Computed values

1. am-In2O3, O atom (neighbours In at 2.05 Å (which has 6 O), In at 2.11 Å (6 O), In at 2.20 Å (6 O), In at 2.23 Å (6 O)), defect-free, melt-quenched sample 4, broadened by 1 eV, energy scale aligned to the experimental peak of ZnO: r2SCAN with a full core hole (remark: not checked against measurements; a learned potential made the glass) cross section at the 1st of 2 maxima in the O K-edge NEXAFS spectrum 1.04 Mb, O K-edge XAS peak cross-section (peak 2 of 2) 0.98 Mb
2. SiI4 on Si-terminated C54-TiSi2(111): rev-vdW-DF2 change in zero-point vibrational energy (ZPVE) upon adsorption 0.01 eV, total net Bader charge summed over the adsorbate atoms -0.13 e, change in work function due to adsorption of one adsorbate per 1.36 nm² -0.17 eV, ω_max of the adsorbate (harmonic) 380 cm⁻¹
3. gaseous TiH2F⁻, triplet, anion of: fluorodihydridotitanium: B2GP-PLYP-D3(BJ)//ωB97X-D3(BJ) (remark: the singlet is spin-contaminated, so the true gap is probably about twice this) singlet–triplet splitting ΔE_ST (singlet minus triplet, no ZPE) 0.26 eV
4. the gas-phase dissociative electron attachment e⁻ + CrOCl2 → CrOCl⁻ + Cl: r2SCAN-D4//ωB97X-D3(BJ) (remark: not checked against measurements) minimum energy thermochemically required for the reaction at 0 K 2.02 eV
5. dehydrated a-SiO2 surface carrying free OH groups (1.4 per nm²) alongside strained, exposed Si atoms, surface O atom (bonded to Si, and to Hf of the adsorbate; 0.8 Å below the adsorbate-free surface's top heavy atom) beside reacted HfCl4 (split into Cl3Hf (on O) and Cl (on Si)), θ = 0.69 nm⁻²: HSE06 ΔSCF on r2SCAN+rVV10 geometries (remark: its lab check passed, but had no case like this; one small patch, and a learned potential made the glass; the surface is metastable, as it has a lower form; other products may be lower) BE(O 1s) relative to E_vac of the surface prior to adsorption (single-line experimental calibration) 537.51 eV, O 1s chemical shift referenced to the substrate's own O 1s line -0.65 eV
6. bare TiN(100), C atom (bonded to 3 H and Al, and to Ti of the surface; one of 2 alike) of intact adsorbed AlMe3, coverage 0.86 per nm²: r2SCAN ΔSCF on r2SCAN+rVV10 geometries (remark: not checked against measurements) initial-state part of the C 1s shift (relative to C bonded to 3 H and Al in gaseous AlMe3, after adding the adsorbate-free surface's work function) -0.14 eV
7. the gas-phase reaction SiH2(NMe2)2 + H2O → SiH2(NMe2)(OH) + HNMe2: PBE0-D3(BJ) imaginary frequency of the transition state (absolute value) 1056 cm⁻¹, transition-state O-H bond length (bond being broken) 1.256 angstrom, transition-state Si-N bond length (bond being broken) 1.871 angstrom, internuclear distance of the partially formed N-H bond in the activated complex 1.234 angstrom, internuclear distance of the partially formed Si-O bond in the activated complex 2.106 angstrom
8. diamond cubic silicon, interstitial H complexed with interstitial O (H_{i}–O_{i}), charge -1, atom: Si with 4 Si at 2.32 to 2.35 Å and 1 O at 2.99 Å, 2.7 Å from the defect: HSE06 ΔSCF on r2SCAN geometries (remark: such values missed their lab check; one k-point can split like atoms by about 0.3 eV; the frozen core may make Si's shifts 10 to 20% too large) ΔBE(Si 2p) vs. defect-free bulk -0.79 eV
9. a-InZnO (In:Zn = 1:1), In atom (neighbours O at 2.14, 2.16, 2.19, 2.30, 2.37 and 2.40 Å; nearest metal Zn at 3.27 Å; 4.62 Å from the defect) at an O vacancy (charge +1; the missing O was bonded to 2 In and 1 Zn; nearest metals In at 1.9 Å, In at 2.0 Å, Zn at 2.1 Å, Zn at 3.4 Å and Zn at 3.4 Å): LAK on r2SCAN geometries (remark: a learned potential made the glass; it may ionize in a larger cell; this form is never the stable one in HSE06) s-orbital spin population in the atom's PAW sphere 0.003 electrons, p-projected spin density integrated over the atomic PAW sphere 0.000 electrons, d-orbital spin population in the atom's PAW sphere 0.000 electrons
10. borophosphosilicate glass (Si28B6P4O75, B:P:Si = 3:2:14), reaction P=O + HF → P(F)-OH of one molecule with one P=O bond, at one 1.45 Å bond picked as typical, with the attacked P bonded to O at 1.45, O at 1.57, O at 1.57 and O at 1.58 Å, and the double bond's O to P at 1.45 Å, the 2nd of 2 such, with the molecule beside it, before it reacts: r2SCAN+rVV10 (remark: the glass is a bond-switching model) Bader charge on P at the site of attack 3.77 e, atoms-in-molecules (AIM) charge of the double bond's oxygen -1.47 e, Bader effective charge of the F atom originating from the molecule -0.81 e, net Bader charge on the transferring H 0.76 e
11. Si-terminated CoSi2(111) surface with one Si atom at 4.5 Å depth replaced by C: BEEF-vdW on rescaled rev-vdW-DF2 geometries (remark: the same calculation in rev-vdW-DF2 missed its lab check on pure metals; the thin clean slab is slightly more stable with its upper planes slid; a whole plane shifted sideways, so it may depend on the slab's size; in this small cell a structure with slid planes lies lower) ΔE for host + CH4(g) → host with C in place of one Si + 2 H2(g) + Si(s) 4.05 eV
12. a-Si3N4 slab terminated by NH2 (4.3 nm⁻²) and NH (4.3 nm⁻²), inhibitor layer of 1-octanethiol (bound by OctSH + NH2* → C8H17S* + NH3), lateral cell area: 1.16 nm²: r2SCAN+rVV10 (remark: this method missed its lab check on layers' densities and losses; one patch of a glass that a learned potential made; the slab has a lower form; this layer may not form) stepwise reaction energy per added molecule for a coverage increase from 0 to 0.9 molecules/nm² -0.71 eV, stepwise reaction energy per added molecule for a coverage increase from 0.9 to 1.7 molecules/nm² -0.62 eV, stepwise reaction energy per added molecule for a coverage increase from 1.7 to 2.6 molecules/nm² -0.36 eV, stepwise reaction energy per added molecule for a coverage increase from 2.6 to 3.4 molecules/nm² -0.26 eV, stepwise reaction energy per added molecule for a coverage increase from 3.4 to 4.3 molecules/nm² 0.14 eV